{"compound": "orthorhombic Fe2CoPt3Rh2", "space_group": "Pmm2, #25", "method": "SevenNet-0 (machine-learned potential)", "ΔHf [eV atom⁻¹]": -0.12}
{"compound": "rhombohedral Ba2TaSnO6", "space_group": "R-3m, #166", "system": "2 + 2 superlattice", "method": "MACE-MPA-0 (machine-learned potential)", "ΔHf [eV atom⁻¹]": -2.71}
{"compound": "monoclinic Na2Sb2S3Te", "space_group": "Cm, #8", "method": "PET-OMat-S (machine-learned potential)", "ΔHf [eV atom⁻¹]": -0.59}
{"compound": "trigonal InGaSb2", "space_group": "P3m1, #156", "system": "1 + 1 superlattice", "method": "PET-MAD-S 1.6 (machine-learned potential)", "ΔHf [eV atom⁻¹]": -0.20}
{"compound": "rhombohedral CoNiSi2Ge2", "space_group": "R-3m, #166", "system": "2 + 2 superlattice", "method": "DFT-LDA", "remark": "doubtful: it includes the strain energy of another functional's geometry", "ΔHf [eV atom⁻¹]": -0.40}
{"compound": "tetragonal SnPbSeTe", "space_group": "P4/mmm, #123", "method": "GGA-PBEsol", "ΔHf [eV atom⁻¹]": -0.36}
{"compound": "orthorhombic PdPb4", "space_group": "Ccce, #68", "method": "GGA-PBEsol", "ΔHf [eV atom⁻¹]": -0.13}
{"compound": "W2CrMoN4", "space_group": "P-3m1", "system": "1 + 1 superlattice", "method": "MACE-MPA-0 (machine-learned potential)", "ΔHf [eV atom⁻¹]": -0.35}
{"compound": "Ca2Bi", "space_group": "I4/mmm", "method": "GGA-PBE", "remark": "doubtful: it includes the strain energy of another functional's geometry", "ΔHf [eV atom⁻¹]": -0.77}
{"compound": "Pt4S3Se4Te", "space_group": "P3m1", "method": "vdW-DF", "remark": "doubtful: it includes the strain energy of another functional's geometry", "ΔHf [eV atom⁻¹]": 0.11}
{"compound": "monoclinic NaAsSe2", "space_group": "Cm, #8", "method": "MS2", "remark": "doubtful: it includes the strain energy of another functional's geometry", "ΔHf [eV atom⁻¹]": -0.55}
{"compound": "trigonal MoWSi2C4", "space_group": "P3m1, #156", "system": "1 + 1 superlattice", "method": "PW91", "ΔHf [eV atom⁻¹]": 0.24}
{"compound": "BiSbSeTe2", "system": "sheet", "method": "r2SCAN+rVV10", "remark": "doubtful: it includes the strain energy of another functional's geometry", "ΔHf [eV atom⁻¹]": -0.21}
{"compound": "trigonal AlGaPAs", "space_group": "P3m1, #156", "system": "3 + 3 superlattice", "method": "GGA-PBEsol", "ΔHf [eV atom⁻¹]": -0.42}
{"compound": "SnSb2Te4", "system": "two-dimensional crystal", "method": "PET-OMAD-S (machine-learned potential)", "remark": "doubtful: it includes the strain energy of another functional's geometry", "ΔHf [eV atom⁻¹]": -0.12}
{"compound": "monoclinic SnGePAs", "space_group": "Cm, #8", "method": "r2SCAN+SOC", "remark": "doubtful: it includes the strain energy of another functional's geometry", "ΔHf [eV atom⁻¹]": 0.06}
{"compound": "In3GaTe2SeS", "space_group": "P3m1", "system": "1 + 1 superlattice", "method": "r2SCAN+D3(BJ)", "ΔHf [eV atom⁻¹]": -0.51}
{"compound": "orthorhombic MnWSi2", "space_group": "Amm2, #38", "method": "GGA-PBEsol", "ΔHf [eV atom⁻¹]": -0.13}
{"compound": "monoclinic ZnSiO3", "space_group": "C2/m, #12", "measured": "ZnSiO3 (phase not stated): formation enthalpy -1232 kJ/mol (298 K)", "method": "GGA-PBE", "ΔHf [eV atom⁻¹]": -2.04}
{"compound": "wurtzite GaSb", "space_group": "P63mc", "measured": "GaSb (zincblende, F-43m): formation enthalpy -44 kJ/mol (298 K)", "method": "GGA-PBEsol", "ΔHf [eV atom⁻¹]": -0.12}
{"compound": "monoclinic Ni3Sn2Bi2", "space_group": "Cm, #8", "method": "GGA-PBEsol", "ΔHf [eV atom⁻¹]": -0.14}
{"compound": "TaNbC2", "space_group": "P-6m2", "method": "GGA-PBE", "ΔHf [eV atom⁻¹]": -0.22}
{"compound": "orthorhombic CrMoNi6", "space_group": "Pmm2, #25", "system": "1 + 1 superlattice", "method": "GGA-PBE", "ΔHf [eV atom⁻¹]": -0.05}
{"compound": "hexagonal LuAuGe", "space_group": "P63mc, #186", "method": "r2SCAN meta-GGA", "ΔHf [eV atom⁻¹]": -0.84}
{"compound": "Pt3As", "space_group": "I4/mmm", "method": "vdW-DF-C09", "remark": "doubtful: it includes the strain energy of another functional's geometry", "ΔHf [eV atom⁻¹]": 0.02}
{"compound": "ZrTiSi2N4O2", "space_group": "P1", "system": "2 + 2 superlattice", "method": "GGA-PBE", "ΔHf [eV atom⁻¹]": -1.68}
{"compound": "In4AsPSb2", "space_group": "P2221", "system": "2 + 2 superlattice", "method": "GGA-PBEsol", "ΔHf [eV atom⁻¹]": -0.10}
{"compound": "trigonal GeNbCSn", "space_group": "P3m1, #156", "method": "GGA-PBEsol", "ΔHf [eV atom⁻¹]": 0.63}
{"compound": "TaS2", "system": "two-dimensional crystal", "method": "r2SCAN meta-GGA", "remark": "doubtful: it includes the strain energy of another functional's geometry", "ΔHf [eV atom⁻¹]": -1.19}
{"compound": "orthorhombic TiZrSi", "space_group": "Cmcm, #63", "method": "PET-OMAD-S (machine-learned potential)", "ΔHf [eV atom⁻¹]": -0.75}
{"compound": "monoclinic TaNbW2Ge2Si6", "space_group": "Pm, #6", "system": "1 + 1 superlattice", "method": "r2SCAN meta-GGA", "ΔHf [eV atom⁻¹]": -0.27}
{"compound": "LaYBr3Cl3", "space_group": "P-6", "system": "1 + 1 superlattice", "method": "MACE-MPA-0 (machine-learned potential)", "ΔHf [eV atom⁻¹]": -2.28}